Calculated properties

## LaInO (No. 129)
PBEsol+U results
average volume per atom: 23.0 A^3/atom

## Zr₄Bi₃AsSe₄ (No. 8)
DFT-PBEsol results
average volume per atom: 23.0 A^3/atom

## CsK2TlCl4 (P2/m), +2.4% biaxial strain in the (001) plane
DFT (r2SCAN) results
average volume per atom: 35.1 A^3/atom

## BaPdZnGa (No. 8)
DFT (r2SCAN) results
average volume per atom: 24.6 A^3/atom